HSE gives F substituting for O at the (100) twin boundary in monoclinic HfO2 (charge +1, one solute atom per 1.10 nm²) (remark: not checked against measurements; no finite-size charge correction) an E_seg at the most stable segregation site, relative to a substitutional site in bulk HfO2 (negative if bound) of -0.02 eV.